DFT results

When holes in NaLi3Si6 (Pnma) is calculated with r2SCAN + spin-orbit coupling (remark: The undoped crystal's own electrons and holes change the coefficient by 10 μV/K or more up to 10¹⁸ per cm³ at 300 K, up to 10¹⁹ at 600 K and up to 10²⁰ at 900 K, and the second set's often at heavier doping and lower temperature too. Those values hang on the gap, and on giving electrons and holes the same relaxation time. r2SCAN usually makes a gap too narrow. HSE06 gives these bands a gap of 0.47 eV), the Seebeck coefficient at 300 K and a carrier concentration of 1e+18 cm⁻³ is 409 uV/K, the Seebeck coefficient at 300 K and a carrier concentration of 1e+19 cm⁻³ is 243 uV/K, the Seebeck coefficient at 300 K and a carrier concentration of 1e+20 cm⁻³ is 82 uV/K and the Seebeck coefficient at 300 K and a carrier concentration of 1e+21 cm⁻³ is 18 uV/K. When holes in ordered Mg$_{0.5}$Zn$_{0.5}$S (R3m, no. 160) is calculated with r2SCAN + spin-orbit coupling, the Seebeck coefficient at 300 K and a carrier concentration of 1e+18 cm⁻³ is 607 uV/K, the Seebeck coefficient at 300 K and a carrier concentration of 1e+19 cm⁻³ is 410 uV/K, the Seebeck coefficient at 300 K and a carrier concentration of 1e+20 cm⁻³ is 227 uV/K and the Seebeck coefficient at 300 K and a carrier concentration of 1e+21 cm⁻³ is 91 uV/K. When electrons in Cd2 K2 O3 (P2$_1$/c, no. 14) is calculated with r2SCAN + spin-orbit coupling, the Seebeck coefficient at 300 K and a carrier concentration of 1e+18 cm⁻³ is -317 uV/K, the Seebeck coefficient at 300 K and a carrier concentration of 1e+19 cm⁻³ is -139 uV/K and the Seebeck coefficient at 300 K and a carrier concentration of 1e+20 cm⁻³ is -39 uV/K. When holes in As1 Au1 O4 (C2/c, no. 15) is calculated with HSE06 + spin-orbit coupling, the Seebeck coefficient at 300 K and a carrier concentration of 1e+18 cm⁻³ is 691 uV/K, the Seebeck coefficient at 300 K and a carrier concentration of 1e+19 cm⁻³ is 493 uV/K, the Seebeck coefficient at 300 K and a carrier concentration of 1e+20 cm⁻³ is 303 uV/K and the Seebeck coefficient at 300 K and a carrier concentration of 1e+21 cm⁻³ is 154 uV/K. We ran r2SCAN + spin-orbit coupling on electrons in O4 Sn1 Ti1 (I$\bar{4}$m2, no. 119) and found that its Seebeck coefficient at 300 K and a carrier concentration of 1e+18 cm⁻³ is -605 uV/K, its Seebeck coefficient at 300 K and a carrier concentration of 1e+19 cm⁻³ is -407 uV/K, its Seebeck coefficient at 300 K and a carrier concentration of 1e+20 cm⁻³ is -209 uV/K and its Seebeck coefficient at 300 K and a carrier concentration of 1e+21 cm⁻³ is -43 uV/K. When holes in tetragonal CsN3 (I4/mcm) is calculated with r2SCAN + spin-orbit coupling (remark: The holes are so heavy that they may hop rather than move in bands, which the calculation assumes), the Seebeck coefficient at 300 K and a carrier concentration of 1e+18 cm⁻³ is 792 uV/K, the Seebeck coefficient at 300 K and a carrier concentration of 1e+19 cm⁻³ is 594 uV/K, the Seebeck coefficient at 300 K and a carrier concentration of 1e+20 cm⁻³ is 398 uV/K and the Seebeck coefficient at 300 K and a carrier concentration of 1e+21 cm⁻³ is 212 uV/K. When holes in O6 Se2 Ti1 (P2$_1$/c, no. 14) is calculated with r2SCAN + spin-orbit coupling, the Seebeck coefficient at 300 K and a carrier concentration of 1e+18 cm⁻³ is 753 uV/K, the Seebeck coefficient at 300 K and a carrier concentration of 1e+19 cm⁻³ is 555 uV/K, the Seebeck coefficient at 300 K and a carrier concentration of 1e+20 cm⁻³ is 359 uV/K and the Seebeck coefficient at 300 K and a carrier concentration of 1e+21 cm⁻³ is 180 uV/K. When holes in cubic SrHfO3 (Pm-3m) is calculated with r2SCAN + spin-orbit coupling, the Seebeck coefficient at 300 K and a carrier concentration of 1e+18 cm⁻³ is 733 uV/K, the Seebeck coefficient at 300 K and a carrier concentration of 1e+19 cm⁻³ is 535 uV/K, the Seebeck coefficient at 300 K and a carrier concentration of 1e+20 cm⁻³ is 339 uV/K and the Seebeck coefficient at 300 K and a carrier concentration of 1e+21 cm⁻³ is 158 uV/K. When holes in chopinite Mg$_3$(PO$_4$)$_2$ is calculated with HSE06 + spin-orbit coupling (remark: The holes are so heavy that they may hop rather than move in bands, which the calculation assumes), the Seebeck coefficient at 300 K and a carrier concentration of 1e+18 cm⁻³ is 794 uV/K, the Seebeck coefficient at 300 K and a carrier concentration of 1e+19 cm⁻³ is 596 uV/K, the Seebeck coefficient at 300 K and a carrier concentration of 1e+20 cm⁻³ is 398 uV/K and the Seebeck coefficient at 300 K and a carrier concentration of 1e+21 cm⁻³ is 200 uV/K. We ran r2SCAN + spin-orbit coupling on electrons in As1 O4 Rh1 (I4$_1$md, no. 109) (remark: The undoped crystal's own electrons and holes change the coefficient by 10 μV/K or more up to 10¹⁸ per cm³ at 300 K, up to 10¹⁹ at 600 K and up to 10²⁰ at 900 K, and the second set's often at heavier doping and lower temperature too. Those values hang on the gap, and on giving electrons and holes the same relaxation time. r2SCAN usually makes a gap too narrow. HSE06 gives these bands a gap of 1.50 eV) and found that its Seebeck coefficient at 300 K and a carrier concentration of 1e+18 cm⁻³ is -406 uV/K, its Seebeck coefficient at 300 K and a carrier concentration of 1e+19 cm⁻³ is -261 uV/K, its Seebeck coefficient at 300 K and a carrier concentration of 1e+20 cm⁻³ is -96 uV/K and its Seebeck coefficient at 300 K and a carrier concentration of 1e+21 cm⁻³ is -22 uV/K. When electrons in marcasite FeS$_2$ is calculated with r2SCAN + spin-orbit coupling (remark: The undoped crystal's own electrons and holes change the coefficient by 10 μV/K or more up to 10¹⁸ per cm³ at 900 K, and the second set's often at heavier doping and lower temperature too. Those values hang on the gap, and on giving electrons and holes the same relaxation time. r2SCAN usually makes a gap too narrow. HSE06 gives these bands a gap of 2.24 eV), the Seebeck coefficient at 300 K and a carrier concentration of 1e+18 cm⁻³ is -719 uV/K, the Seebeck coefficient at 300 K and a carrier concentration of 1e+19 cm⁻³ is -522 uV/K, the Seebeck coefficient at 300 K and a carrier concentration of 1e+20 cm⁻³ is -331 uV/K and the Seebeck coefficient at 300 K and a carrier concentration of 1e+21 cm⁻³ is -168 uV/K. We ran r2SCAN + spin-orbit coupling on holes in B3 Ba3 O9 Y1 (R$\bar{3}$, no. 148) (remark: The holes are so heavy that they may hop rather than move in bands, which the calculation assumes) and found that its Seebeck coefficient at 300 K and a carrier concentration of 1e+18 cm⁻³ is 766 uV/K, its Seebeck coefficient at 300 K and a carrier concentration of 1e+19 cm⁻³ is 568 uV/K, its Seebeck coefficient at 300 K and a carrier concentration of 1e+20 cm⁻³ is 370 uV/K and its Seebeck coefficient at 300 K and a carrier concentration of 1e+21 cm⁻³ is 169 uV/K. When electrons in Al1 As1 In2 Se3 (Cm, no. 8) is calculated with HSE06 + spin-orbit coupling, the Seebeck coefficient at 300 K and a carrier concentration of 1e+18 cm⁻³ is -257 uV/K, the Seebeck coefficient at 300 K and a carrier concentration of 1e+19 cm⁻³ is -97 uV/K and the Seebeck coefficient at 300 K and a carrier concentration of 1e+20 cm⁻³ is -27 uV/K. We ran r2SCAN + spin-orbit coupling on electrons in NaSb (P21/c) (remark: The undoped crystal's own electrons and holes change the coefficient by 10 μV/K or more up to 10¹⁸ per cm³ at 600 K and up to 10¹⁹ at 900 K, and the second set's often at heavier doping and lower temperature too. Those values hang on the gap, and on giving electrons and holes the same relaxation time. r2SCAN usually makes a gap too narrow. HSE06 gives these bands a gap of 0.89 eV) and found that its Seebeck coefficient at 300 K and a carrier concentration of 1e+18 cm⁻³ is -422 uV/K, its Seebeck coefficient at 300 K and a carrier concentration of 1e+19 cm⁻³ is -233 uV/K, its Seebeck coefficient at 300 K and a carrier concentration of 1e+20 cm⁻³ is -96 uV/K and its Seebeck coefficient at 300 K and a carrier concentration of 1e+21 cm⁻³ is -37 uV/K. We ran HSE06 + spin-orbit coupling on electrons in C10H8CdCl2N2 (Pban) (remark: The electrons are so heavy that they may hop rather than move in bands, which the calculation assumes) and found that its Seebeck coefficient at 300 K and a carrier concentration of 1e+18 cm⁻³ is -689 uV/K, its Seebeck coefficient at 300 K and a carrier concentration of 1e+19 cm⁻³ is -491 uV/K, its Seebeck coefficient at 300 K and a carrier concentration of 1e+20 cm⁻³ is -293 uV/K and its Seebeck coefficient at 300 K and a carrier concentration of 1e+21 cm⁻³ is -95 uV/K. When electrons in Bi2 Se7 Sn4 (C2/m, no. 12) is calculated with HSE06 + spin-orbit coupling, the Seebeck coefficient at 300 K and a carrier concentration of 1e+18 cm⁻³ is -60 uV/K, the Seebeck coefficient at 300 K and a carrier concentration of 1e+19 cm⁻³ is -73 uV/K, the Seebeck coefficient at 300 K and a carrier concentration of 1e+20 cm⁻³ is -104 uV/K and the Seebeck coefficient at 300 K and a carrier concentration of 1e+21 cm⁻³ is -9 uV/K. We ran HSE06 + spin-orbit coupling on electrons in In1 S2 Sc1 (R3m, no. 160) and found that its Seebeck coefficient at 300 K and a carrier concentration of 1e+18 cm⁻³ is -535 uV/K, its Seebeck coefficient at 300 K and a carrier concentration of 1e+19 cm⁻³ is -338 uV/K, its Seebeck coefficient at 300 K and a carrier concentration of 1e+20 cm⁻³ is -160 uV/K and its Seebeck coefficient at 300 K and a carrier concentration of 1e+21 cm⁻³ is -74 uV/K. We ran r2SCAN + spin-orbit coupling on electrons in BiCd2O2(AsO4) (Cmc21) and found that its Seebeck coefficient at 300 K and a carrier concentration of 1e+18 cm⁻³ is -589 uV/K, its Seebeck coefficient at 300 K and a carrier concentration of 1e+19 cm⁻³ is -391 uV/K, its Seebeck coefficient at 300 K and a carrier concentration of 1e+20 cm⁻³ is -202 uV/K and its Seebeck coefficient at 300 K and a carrier concentration of 1e+21 cm⁻³ is -44 uV/K. We ran r2SCAN + spin-orbit coupling on electrons in Al2 As4 Ca3 (C2/c, no. 15) and found that its Seebeck coefficient at 300 K and a carrier concentration of 1e+18 cm⁻³ is -523 uV/K, its Seebeck coefficient at 300 K and a carrier concentration of 1e+19 cm⁻³ is -326 uV/K, its Seebeck coefficient at 300 K and a carrier concentration of 1e+20 cm⁻³ is -142 uV/K and its Seebeck coefficient at 300 K and a carrier concentration of 1e+21 cm⁻³ is -74 uV/K. When holes in Mg1 O12 S3 Zr1 (R3c, no. 161) is calculated with r2SCAN + spin-orbit coupling (remark: The holes are so heavy that they may hop rather than move in bands, which the calculation assumes), the Seebeck coefficient at 300 K and a carrier concentration of 1e+18 cm⁻³ is 696 uV/K, the Seebeck coefficient at 300 K and a carrier concentration of 1e+19 cm⁻³ is 498 uV/K, the Seebeck coefficient at 300 K and a carrier concentration of 1e+20 cm⁻³ is 305 uV/K and the Seebeck coefficient at 300 K and a carrier concentration of 1e+21 cm⁻³ is 140 uV/K. When electrons in Ga2AlTe3 (C2/m) is calculated with r2SCAN + spin-orbit coupling, the Seebeck coefficient at 300 K and a carrier concentration of 1e+18 cm⁻³ is -536 uV/K, the Seebeck coefficient at 300 K and a carrier concentration of 1e+19 cm⁻³ is -339 uV/K, the Seebeck coefficient at 300 K and a carrier concentration of 1e+20 cm⁻³ is -160 uV/K and the Seebeck coefficient at 300 K and a carrier concentration of 1e+21 cm⁻³ is -49 uV/K. We ran r2SCAN + spin-orbit coupling on electrons in Ba1 O8 P2 Si1 (C2/m, no. 12) and found that its Seebeck coefficient at 300 K and a carrier concentration of 1e+18 cm⁻³ is -412 uV/K, its Seebeck coefficient at 300 K and a carrier concentration of 1e+19 cm⁻³ is -221 uV/K and its Seebeck coefficient at 300 K and a carrier concentration of 1e+20 cm⁻³ is -73 uV/K. When electrons in tetragonal SrSnO$_3$ is calculated with HSE06 + spin-orbit coupling, the Seebeck coefficient at 300 K and a carrier concentration of 1e+18 cm⁻³ is -337 uV/K, the Seebeck coefficient at 300 K and a carrier concentration of 1e+19 cm⁻³ is -154 uV/K and the Seebeck coefficient at 300 K and a carrier concentration of 1e+20 cm⁻³ is -42 uV/K. When electrons in Lu1 O3 Sc1 (P6$_3$/mmc, no. 194) is calculated with HSE06 + spin-orbit coupling, the Seebeck coefficient at 300 K and a carrier concentration of 1e+18 cm⁻³ is -627 uV/K, the Seebeck coefficient at 300 K and a carrier concentration of 1e+19 cm⁻³ is -429 uV/K, the Seebeck coefficient at 300 K and a carrier concentration of 1e+20 cm⁻³ is -232 uV/K and the Seebeck coefficient at 300 K and a carrier concentration of 1e+21 cm⁻³ is -56 uV/K.